Crystal & Space group & System & Method & Remark & Formation energy per atom [eV atom⁻¹] & experimental value \\
\hline
Na$_2$In$_2$S$_3$ & C2/m, No. 12 & - & RPBE & doubtful: it includes the strain energy of another functional's geometry & -0.85 & - \\
Ni2GeSi & Pmm2 & - & MACE-MPA-0 (machine-learned potential) & doubtful & -0.31 & - \\
SrTiO2Se & Pmm2 & - & DFT (LDA) & - & -2.59 & - \\
Ta2Cr2CN3 & C2/m & - & DFT (r2SCAN) & doubtful: it includes the strain energy of another functional's geometry & -0.63 & - \\
Ga$_2$TeSe & P3m1, No. 156 & - & MACE-MPA-0+D3(BJ) (machine-learned potential) & - & -0.45 & - \\
SnZnS$_2$ & P4/mmm, No. 123 & - & DFT (LDA) & - & -0.47 & - \\
In$_3$Al$_2$Sb$_5$ & Imm2, No. 44 & - & DFT-PBEsol & - & -0.09 & - \\
Cd3Se2Te & P3m1 & P3m1 order with 17% unlike pairs & WC & doubtful: it includes the strain energy of another functional's geometry & -0.48 & - \\
CoAg$_2$Cu$_5$ & P3m1, No. 156 & - & PET-OMat-S (machine-learned potential) & - & 0.16 & - \\
Gd$_2$GaAl$_2$ & Fdd2, No. 43 & - & PBE+U & - & -0.47 & - \\
PbSi4CGe4 & R3m & - & PET-OMat-S (machine-learned potential) & doubtful: it includes the strain energy of another functional's geometry & 0.41 & - \\
InSb & P6$_3$/mmc, No. 194 & - & DFT-PBEsol & - & 0.03 & InSb (zincblende, F-43m): formation enthalpy = -29.3 kJ/mol (298 K) \\